First-principles data

H-terminated Si(110) (apart from the reaction site), band of the scissor of SbH2 bonded to Si (one mode per cell) at the reacting site after the step SbH3(g) → SbH2* + H* (at two bonded surface atoms (bare Si and bare Si)), computational cell 1.3 nm² in area
functional: r2SCAN+rVV10
remark: not checked against measurements; this method's intensities are noisy on Si and Ge, and weak ones by twofold or more; the product may have lower forms
infrared intensity (per cell, field normal to the surface): 4.4 km/mol

baddeleyite (zirconium(IV) oxide), defect pair of the oxygen self-interstitial and an interstitial hydrogen atom, charge +1, at a 3-fold site of O, C1 symmetry, local vibrational mode: the highest of 3, mainly a stretch of O-H
functional: DFT-r2SCAN
isotope shift of the harmonic wavenumber (D in place of the defect's H): -970.6 cm-1
harmonic H/D wavenumber ratio (D in place of the defect's H): 1.375
isotope shift of the harmonic wavenumber (¹⁸O in place of ¹⁶O at an O 0.97 Å from the defect's H): -11.1 cm-1

amorphous In-Ga-Zn-O (In:Ga:Zn = 10:1:1), O atom (bonded to 4 In; 3.23 Å from the defect) at an O vacancy (charge 0; the missing O was bonded to 3 In; nearest metals In at 1.9 Å, In at 2.0 Å, In at 2.3 Å, In at 3.5 Å and In at 3.8 Å)
functional: DFT-r2SCAN
remark: such values missed their lab check; a learned potential made the glass; it may ionize in a larger cell
quadrupole coupling C_Q of ¹⁷O: 1.81 MHz
field-gradient asymmetry η: 0.15

amorphous In-Ga-Zn-O (In:Ga:Zn = 1:1:2), O atom (neighbours Ga at 1.83 Å (which has 4 O), Ga at 1.90 Å (4 O), Zn at 1.92 Å (3 O); 2.69 Å from the defect) at an O vacancy holding two H (charge +1; as two H on metals; the missing O was bonded to 1 Ga and 2 Zn; nearest metals Ga at 1.9 Å, Zn at 2.0 Å, Zn at 2.2 Å, Zn at 3.2 Å and Ga at 3.3 Å)
functional: DFT-r2SCAN
remark: a learned potential made the glass; the structure isn't a minimum in HSE06; this form is never the stable one in HSE06
isotropic ¹⁷O hyperfine coupling: -9.1 MHz
principal ¹⁷O hyperfine value (smallest in size): 2.9 MHz
principal ¹⁷O hyperfine value (middle in size): 3.0 MHz
principal ¹⁷O hyperfine value (largest in size): -33.1 MHz